Simulation summary

| compound | space group | system | theory | remark | result |
|---|---|---|---|---|---|
| interface between SiO2 and Si(001) in model 2 | - | Si dangling bond (backed by three Si, a centre of the Pb family) near the interface, 1.1 Å into the Si from interface 1, total charge 0, reaction: Si-H → H in one of that atom's back bonds | r2SCAN + harmonic transition-state theory | one path at one site in one model; only H's modes are counted, with one too many at the saddle; no tunnelling; the same calculation in HSE06 missed its lab check | kinetic isotope effect on the forward rate, hydrogen over deuterium (at 125 °C) 1.2; kinetic isotope effect on the forward rate, hydrogen over deuterium (at 400 °C) 1.1; kinetic isotope effect on the reverse rate, hydrogen over deuterium (at 125 °C) 1.0; kinetic isotope effect on the reverse rate, hydrogen over deuterium (at 400 °C) 1.0 |
| Ti-substituted IrAl(110) (one Al replaced in the terminating Al/Ir plane) | - | - | r2SCAN+rVV10 on rescaled rev-vdW-DF2 geometries | the same calculation in rev-vdW-DF2 missed its lab check on pure metals | substitution energy (Ti taken from solid Ti, Al returned to solid Al) -0.01 eV; segregation energy (from the like site 4.4 Å deep, negative if this site is favored) 0.00 eV |
| five-coordinate site of α-AlF3(01-12) | - | ligand transfer F* + BBr3 → Br* + BFBr2, which hands Br to a top Al atom (originally bonded to 5 F), cell area 1.92 nm² | HSE06-D3(BJ)//r2SCAN+rVV10 | not checked against measurements; the ligand ends on another atom | reaction energy (from the separated reactants to the separated products) -0.36 eV; desorption energy of the gaseous product 0.96 eV |
| Ge–Si bond cleavage in Ge(SiH3)2(OH)-SiH3 (a cluster model of SiGe) by F⁻ in aqueous solution | - | 3 extra explicit H2O, [etchant] = 1 M, associative pathway | PBE0-D3(BJ)/SMD//B3LYP-D4 | this method missed its lab check; ωB97M-V's barriers for Ge and SiGe are far above those from measured etch rates | Gibbs energy barrier at 25 °C (largest rise from the reactants or any minimum reached first) 145.3 kJ/mol; log10 of the Eyring rate per bond in s⁻¹ (25 °C, 1 mol/L of etchant) -12.7 |
| amorphous In-Ga-Zn oxide (In:Ga:Zn = 1:3:6) | - | Ga atom (neighbours O at 1.84, 1.85 and 1.93 Å; nearest metal Zn at 2.99 Å; 1.85 Å from the defect) with the most spin in its sphere at an O vacancy (charge +1; the missing O was bonded to 2 Ga and 2 Zn; nearest metals Ga at 1.8 Å, Zn at 1.9 Å, Ga at 2.4 Å, Zn at 2.4 Å and Ga at 3.5 Å) | HSE06 on r2SCAN geometries | a learned potential made the glass; this form is never the stable one in HSE06 | net s spin on the atom (in its PAW sphere) 0.133 electrons; net p spin on the atom (in its PAW sphere) 0.116 electrons; net d spin on the atom (in its PAW sphere) 0.007 electrons |
| the reaction CH2CCH* → CHCCH* + H* on N-terminated ε-TaN(10-11) | - | - | rev-vdW-DF2 | not checked against measurements | reaction energy (each species adsorbed separately) 0.19 eV |
| Ti3O | #149 | DFT-r2SCAN optimised crystal structure | PBEsol + Boltzmann transport with a constant mean free path | not checked against measurements | transverse orbital magnetoresistance Δρ/ρ (averaged over three axes, with field times mean free path at 100 T nm) 2.0 %; transverse orbital magnetoresistance Δρ/ρ (averaged over three axes, with field times mean free path at 1000 T nm) 44 %; longitudinal orbital magnetoresistance Δρ/ρ (averaged over three axes, with field times mean free path at 100 T nm) 0.90 %; longitudinal orbital magnetoresistance Δρ/ρ (averaged over three axes, with field times mean free path at 1000 T nm) 14 % |
| vapor-phase Ir(OH) splitting into one iridium atom and OH | - | - | r2SCAN-D4//ωB97X-D3(BJ) | not checked against measurements | bond dissociation energy at 0 K 3.50 eV |
| dried amorphous SiO2, with strained, exposed Si and 1.4 free OH per nm² | - | C atom (in C2H5S; bonded to 3 H and C) of reacted EtSH (split into C2H5S (on Si) and H (on O)), coverage 0.69 per nm² | HSE06 ΔSCF on r2SCAN+rVV10 geometries | not checked against measurements; one small patch, and a learned potential made the glass; the surface is metastable, as it has a lower form; other products may be lower | core-level C 1s binding-energy shift (relative to C bonded to 3 H and C in gaseous EtSH) -0.91 eV |
| gas-phase ligand-exchange intermediate (reactants MoOF4 + AlI3, products MoOF3I + AlFI2) | - | singlet, both breaking and forming bonds present, off the reaction path | ωB97X-D3(BJ) | - | entropy at 298 K and 1 bar relative to the separated reactants -167.8 J/(mol K); total Hirshfeld charge on the first reactant's atoms 0.10 e |
| Si(GeH3)2(SiH3)-H + H2O2 reaction (aqueous Si-H oxidation, cluster model of SiGe) | - | extra explicit H2O: 3, etchant: 1 mol/L, reaction type: multistep oxidation | PBE0-D3(BJ)/SMD//B3LYP-D4 | this method missed its lab check | Gibbs energy barrier at 25 °C (largest rise from the reactants or any minimum reached first) 130.5 kJ/mol; log10 of the Eyring rate per bond in s⁻¹ (25 °C, 1 mol/L of etchant) -10.1 |
| gaseous Ni(mmp)2 | - | mmp: 1-methoxy-2-methyl-2-propoxo | ωB97M-V//PBE0-D3(BJ) | - | energy of the broken-symmetry singlet relative to the triplet 25.0 kJ/mol |
| aqueous Si-N bond-breaking etch reaction between two HF molecules and the Si(NHSiH3)2F-NHSiH3 cluster model of SiN_x | - | extra explicit H2O: 3, etchant: 1 mol/L, preassociated, mechanism: associative | LC-ωPBE-D3(BJ)/SMD//B3LYP-D4 | this method missed its lab check; ωB97M-V's Si-N barriers are far below those from measured etch rates | Gibbs energy barrier at 25 °C (largest rise from the reactants or any minimum reached first) 50.7 kJ/mol; log10 of the Eyring rate per bond in s⁻¹ (25 °C, 1 mol/L of preassociated etchant) 3.9 |
| otherwise clean Si(001)-2×1 with in-plane strain ε∥ = −3.0% | - | reaction SiH2* → SiH* + H* (decomposition of an adsorbed fragment; the group's H moves to a surface Si atom that is two bonds from its site) bridging the two atoms of one dimer (Si and Si), surface supercell of 2.22 nm² | RPBE//r2SCAN+rVV10 | not checked against measurements; the path was followed in a higher electronic state | reaction energy 0.27 eV |
| BaNi2Al9 | #191 | DFT-r2SCAN optimised crystal structure | PBEsol + Boltzmann transport with a constant mean free path | the same calculation in r2SCAN missed its lab check; a component's sign depends on the scattering that is assumed | ordinary weak-field Hall coefficient at 295 K (negative if electron-like) (field along a) -0.880 ×10⁻¹⁰ m³/C; ordinary weak-field Hall coefficient at 295 K (negative if electron-like) (field along c) 2.92 ×10⁻¹⁰ m³/C; ordinary weak-field Hall coefficient at 295 K (negative if electron-like) (averaged over directions) 0.386 ×10⁻¹⁰ m³/C |
| gas-phase dissociative ionization e⁻ + AlMe(OH2) → AlMe + H2O⁺ + 2 e⁻ | - | - | r2SCAN-D4//ωB97X-D3(BJ) | not checked against measurements | thermochemical threshold energy at 0 K 12.70 eV |
| cluster of 4 Ru atoms on Ru(0001) | - | lowest-energy 3D or upright configuration | r2SCAN+rVV10 | - | shortest Ru-Ru distance within the cluster 2.36 Å; shortest distance to a surface Ru atom 2.39 Å; net Bader charge on the cluster -0.01 e; net Hirshfeld spin moment on the cluster 3.7 μB; adhesion energy against the free cluster frozen in this shape (positive if bound) 12.70 eV |
| pristine Co(0001) | - | reaction HfCp(OMe)3 → C8H13HfO3* + H* (by C-H scission; HfCp(OMe)3 = (cyclopentadienyl)trimethoxohafnium), supercell area of 0.84 nm² | optB88-vdW//r2SCAN+rVV10 | r2SCAN+rVV10 missed its lab check on barriers; crowded by its periodic images | activation barrier (from the adsorbed state) 0.72 eV; transition-state energy (relative to the separated reactants) -1.02 eV |
| amorphous oxide with a metal composition of In:Ga:Zn = 3:1:2 | - | O atom (bonded to 3 In and 1 Zn; 3.17 Å from the defect) at an O vacancy holding one H (charge -1; as H on metal; the missing O was bonded to 3 In; nearest metals In at 1.5 Å, In at 2.2 Å, Ga at 2.5 Å, In at 2.7 Å and In at 3.5 Å) | LAK on r2SCAN geometries | such values missed their lab check; a learned potential made the glass; it may ionize in a larger cell; metals trap two of the electrons, and in HSE06 such forms are almost never as stable as charge +1; includes a lasting rearrangement of the glass | quadrupole coupling C_Q of ¹⁷O -1.66 MHz |
| an adlayer of HCOO on Ni(111) | - | 0.85 nm² cell | rev-vdW-DF2 | - | work function (1.2 per nm²) 5.04 eV; mean Bader charge per adsorbate (1.2 per nm²) -0.59 e; work function (2.4 per nm²) 4.80 eV; mean Bader charge per adsorbate (2.4 per nm²) -0.60 e; work function (3.5 per nm²) 4.59 eV; mean Bader charge per adsorbate (3.5 per nm²) -0.59 e |
| splitting of a free NiBr(NH2) molecule into neutral Ni(NH2) and Br fragments | - | - | CCSD(T)//ωB97X-D3(BJ) | not checked against measurements; spin-contaminated | bond dissociation energy at 0 K 3.62 eV |
| bare RuAl(110) surface | - | surface Ru atom (bonded to 6 Al and 4 Ru, and to N of the adsorbate; 0.2 Å above the adsorbate-free surface's top heavy atom) beside reacted SiMe3(NHSiMe3) (split into C5H16NSi2 (on Ru) and CH3 (on Ru)), θ = 1.00 nm⁻² | PBEsol ΔSCF on r2SCAN+rVV10 geometries | its lab check passed, but had no case like this; other products may be lower | core-level Ru 3d5/2 binding-energy shift (relative to the substrate's own line) 0.22 eV |
| perovskite BaTiO3 with 1 Ti replaced by Ga and 1 O by F in a supercell of 8 formula units | - | most favorable arrangement found, cell and ions relaxed, space group Cm (No. 8), referred to pseudo-cubic axes a ≤ b ≤ c | GGA-PBEsol | not checked against measurements; includes local shifts around the defects | mean polar displacement of Ti along a 0.047 Å; mean polar displacement of Ti along b 0.047 Å; mean polar displacement of Ti along c 0.154 Å |
| wurtzite CdSe | P63mc | interstitial O | DD-RSH-CAM | a lower state may be missing; this method missed its lab check | highest stable charge 1 e; lowest stable charge 0.00 e |